## a single Cu adatom on one layer of pseudomorphic Zn on Cu(111)
r2SCAN+rVV10 results
remark: the added element's arrangement is assumed
distance to the nearest Zn atom (at its lowest site): 2.33 Å
height above the clean surface's outermost atom (at its lowest site): 1.68 Å
Bader charge (at its lowest site): -0.04 e
magnitude of its Hirshfeld spin moment (at its lowest site): 0.00 μB